First-principles data

S replacing Si at a (110) twin boundary in NiSi (MnP-type), 1.47 solutes per nm² of boundary by RPBE (remark: not checked against measurements) => lowest segregation energy relative to the same kind of site in bulk NiSi (negative if bound) -0.25 eV